First-principles data

At the r2SCAN+rVV10 level, a C atom (bonded to 3 H and C; one of 2 alike) of gaseous 2-butyne (isolated molecular species) shows a bond length d(C-H) of 1.09 Å and a d(C–C) of 1.45 Å. At the r2SCAN+rVV10 level, a C atom (in C5H8O2; bonded to H and 2 C) of reacted acetylacetone (enol) (turned into C6H11O2 (with CH3 from the slab, on Si)) on α-cristobalite SiO2(101) with 4.9 Si-CH3 per nm² (coverage 0.61 per nm²) (remark: other products may be lower) shows a bond length d(C-H) of 1.08 Å, a C-C bond length (min) of 1.34 Å, a largest bond length d(C–C) of 1.50 Å and a height above the topmost non-hydrogen atom of the adsorbate-free surface of 1.0 Å. At the r2SCAN+rVV10 level, a C atom (in C3H7ClSi; bonded to 2 H, C and Si) of reacted Si(nPr)Cl3 (split into C3H7ClSi (on Co) and 2 × Cl (on Co)) on clean Co(0001) (areal coverage of 1.19 per square nanometer) (remark: other products may be lower) shows a bond length d(C-H) of 1.10 Å, a d(C–C) of 1.53 Å, a bond length d(C-Si) of 1.87 Å and a height above the topmost non-hydrogen atom of the adsorbate-free surface of 3.4 Å. At the r2SCAN+rVV10 level, a C atom (in C4H9O; bonded to 2 H, O and C) of reacted butanal (turned into C4H9O (with H from the slab, on Si)) on Si(100)-(2×1), with one H on each dimer atom (coverage 0.85 per nm²) (remark: other products may be lower) shows a bond length d(C-H) of 1.10 Å, a bond length d(C-O) of 1.43 Å, a d(C–C) of 1.51 Å and a height above the topmost non-hydrogen atom of the adsorbate-free surface of 1.9 Å. According to r2SCAN+rVV10, a C atom (bonded to H, O and 2 C) of intact adsorbed iPrOH on clean NiSi(010) surface (indexed in Pnma with b as the shortest axis) (areal coverage of 0.89 per square nanometer) (remark: the thin slab distorts; the surface is metastable, as it has a lower form) has a bond length d(C-H) of 1.10 Å, a bond length d(C-O) of 1.50 Å, a d(C–C) of 1.51 Å and a height above the topmost non-hydrogen atom of the adsorbate-free surface of 2.8 Å. At the r2SCAN+rVV10 level, a C atom (bonded to 2 H, O and C) of intact adsorbed EtOH on hydroxylated wurtzite ZnO(0001) (5.6 bridging OH/nm²) (areal coverage of 0.92 per square nanometer) (remark: the slab has an unscreened polarization field; at best metastable, as a reacted form is lower; a bond of the surface opens) shows a bond length d(C-H) of 1.10 Å, a bond length d(C-O) of 1.43 Å, a d(C–C) of 1.51 Å and a height above the topmost non-hydrogen atom of the adsorbate-free surface of 1.5 Å. At the r2SCAN+rVV10 level, a C atom (bonded to 3 H and Pt; one of 2 alike) of intact adsorbed Pt(MeCp)Me3 on Ru(0001)-p(2×2)-O (θ = 1/4, hcp sites) (areal coverage of 0.99 per square nanometer) (remark: partly dissociated, with a bond stretched by over 18%) shows a bond length d(C-H) of 1.09 Å, a bond length d(C-Pt) of 2.04 Å and a height above the topmost non-hydrogen atom of the adsorbate-free surface of 2.9 Å. At the r2SCAN+rVV10 level, a C atom (bonded to H, O and 2 C; one of 2 alike) of gaseous bis(1-dimethylamino-2-propoxo)nickel (Ni(dmap)2) (isolated molecular species) shows a bond length d(C-H) of 1.11 Å, a bond length d(C-O) of 1.39 Å and a d(C–C) of 1.52 Å. According to r2SCAN+rVV10, a C atom (bonded to H and 2 C) of intact adsorbed acetylacetone (enol) on bare GaAs(110) surface (areal coverage of 0.74 per square nanometer) has a bond length d(C-H) of 1.08 Å, a C-C bond length (min) of 1.38 Å, a largest bond length d(C–C) of 1.41 Å and a height above the topmost non-hydrogen atom of the adsorbate-free surface of 3.1 Å. At the r2SCAN+rVV10 level, a C atom (bonded to 3 H and C; one of 4 alike) of intact adsorbed Zr(NEtMe)4 on bare, unpassivated (0001) surface of the α polymorph of Al<sub>2</sub>O<sub>3</sub> (areal coverage of 0.73 per square nanometer) shows a bond length d(C-H) of 1.09 Å, a d(C–C) of 1.52 Å and a height above the topmost non-hydrogen atom of the adsorbate-free surface of 3.1 Å. At the r2SCAN+rVV10 level, a C atom (in CHO2; bonded to H and 2 O) of reacted HCOOH (split into CHO2 (on Al) and H (on N)) on bare AlN(10-10) (coverage 1.08 per nm²) (remark: other products may be lower) shows a bond length d(C-H) of 1.10 Å, a minimum C–O bond length of 1.25 Å, a length of the longest carbon–oxygen bond of 1.27 Å and a height above the topmost non-hydrogen atom of the adsorbate-free surface of 2.3 Å. At the r2SCAN+rVV10 level, a C atom (bonded to 2 H and 2 C; one of 2 alike) of gaseous trimethyl(pyrrolidino)silane (SiMe3(NC4H8)) (isolated molecular species) shows a bond length d(C-H) of 1.09 Å and a d(C–C) of 1.53 Å. At the r2SCAN+rVV10 level, a C atom (bonded to 2 H and C; one of 2 alike) of gaseous 1,3-butadiene (isolated molecular species) shows a bond length d(C-H) of 1.08 Å and a d(C–C) of 1.34 Å. According to r2SCAN+rVV10, a C atom (bonded to 3 H and C; one of 2 alike) of gaseous 1-methoxy-2-methyl-2-propanol (Hmmp) (isolated molecule) has a bond length d(C-H) of 1.09 Å and a d(C–C) of 1.53 Å. According to r2SCAN+rVV10, a C atom (in CHO2; bonded to H and 2 O) of reacted HCOOH (split into CHO2 (on Mo) and H (on O)) on half-monolayer (2×1) phase of O in triply coordinated sites on Mo(110) (areal coverage of 0.89 per square nanometer) (remark: other products may be lower) has a bond length d(C-H) of 1.10 Å, a minimum C–O bond length of 1.25 Å, a length of the longest carbon–oxygen bond of 1.27 Å and a height above the topmost non-hydrogen atom of the adsorbate-free surface of 1.5 Å. At the r2SCAN+rVV10 level, a C atom (bonded to H, O and 2 C; one of 4 alike) of gaseous tetraisopropoxotitanium (Ti(OiPr)4) (isolated molecule) shows a bond length d(C-H) of 1.10 Å, a bond length d(C-O) of 1.41 Å and a d(C–C) of 1.52 Å. At the r2SCAN+rVV10 level, a C atom (bonded to 2 H, C and S) of intact adsorbed EtSH on amorphous HfO<sub>2</sub> surface with OH at an areal density of 6.7 nm⁻² (areal coverage of 0.84 per square nanometer) (remark: one small patch, and a learned potential made the glass) shows a bond length d(C-H) of 1.09 Å, a d(C–C) of 1.52 Å, a bond length d(C-S) of 1.83 Å and a height above the topmost non-hydrogen atom of the adsorbate-free surface of -0.8 Å. According to r2SCAN+rVV10, a C atom (bonded to 3 H and Si; one of 2 alike) of intact adsorbed SiMe2(NMe2)2 on bare NiAl(110) surface (areal coverage of 1.08 per square nanometer) has a bond length d(C-H) of 1.09 Å, a bond length d(C-Si) of 1.85 Å and a height above the topmost non-hydrogen atom of the adsorbate-free surface of 3.4 Å. According to r2SCAN+rVV10, a C atom (in C6H15NSi; bonded to 3 H and C; one of 4 alike) of reacted SiH3(NiPr2) (split into C6H15NSi (on Al and Ru) and 2 × H (on Ru)) on bare RuAl(110) (coverage 1.00 per nm²) (remark: other products may be lower) has a bond length d(C-H) of 1.09 Å, a d(C–C) of 1.53 Å and a height above the topmost non-hydrogen atom of the adsorbate-free surface of 4.4 Å. According to r2SCAN+rVV10, a C atom (bonded to 3 H and C; one of 6 alike) of gaseous bis(tert-butylamino)silane (SiH2(NHtBu)2) (isolated molecular species) has a bond length d(C-H) of 1.09 Å and a d(C–C) of 1.53 Å. At the r2SCAN+rVV10 level, a C atom (bonded to 3 H and C) of intact adsorbed EtSH on bare Rh(111) (coverage 1.01 per nm²) (remark: at best metastable, as a reacted form is lower) shows a bond length d(C-H) of 1.09 Å, a d(C–C) of 1.51 Å and a height above the topmost non-hydrogen atom of the adsorbate-free surface of 3.7 Å. According to r2SCAN+rVV10, a C atom (bonded to 3 H and Si; one of 3 alike) of intact adsorbed SiMe3Cl on clean (100) facet of the cubic polymorph of TaN (distorted structure) (areal coverage of 0.65 per square nanometer) (remark: the thin slab distorts; the surface is metastable, as it has a lower form; at best metastable, as a reacted form is lower) has a bond length d(C-H) of 1.09 Å, a bond length d(C-Si) of 1.86 Å and a height above the topmost non-hydrogen atom of the adsorbate-free surface of 4.9 Å. At the r2SCAN+rVV10 level, a C atom (bonded to 3 H and C; one of 3 alike) of intact adsorbed AlEt3 on bare TiN(100) surface (areal coverage of 0.86 per square nanometer) shows a bond length d(C-H) of 1.09 Å, a d(C–C) of 1.54 Å and a height above the topmost non-hydrogen atom of the adsorbate-free surface of 3.3 Å. According to r2SCAN+rVV10, a C atom (bonded to 2 H and 2 C) of gaseous propane (C3H8) (isolated molecular species) has a bond length d(C-H) of 1.09 Å and a d(C–C) of 1.52 Å.